First-principles data

Formula & System & Functional & Remark & Result \\
\hline
layered hexagonal (held flat) GaN with In on 16.7% of the cation sites & clamped to the wurtzite phase's (0001) plane at +1% biaxial strain, one quasi-random Ga40In8N48 cell & PBEsol & the same calculation in HSE06 missed its lab check & calculated band-gap energy (counting any defect levels) 1.37 eV \\
Ca:HfO$_{2}$ in the antipolar Pbca phase, 6.25 cation% Ca, with compensating V_O on 3.12% of O sites & clamped to the polar phase's (111) plane at +2% biaxial strain, in its own lowest orientation, one quasi-random Hf30Ca2O62 cell & PBEsol & not checked against measurements & calculated band-gap energy (counting any defect levels) 3.72 eV \\
monoclinic P21/c ZrO$_{2}$ co-doped with Sr (6.25%) and W (6.25%) on the cation sublattice & stress-free, one quasi-random Zr28Sr2W2O64 cell & HSE06 & not checked against measurements & calculated band-gap energy (counting any defect levels) 4.05 eV \\
single-layer AgScP$_{2}$Se$_{6}$ with the CuInP$_{2}$S$_{6}$ structure & relaxed from a polar start, dipole pointing up & PBEsol with spin-orbit coupling & not checked against measurements; it has no polar well & calculated band-gap energy 1.48 eV \\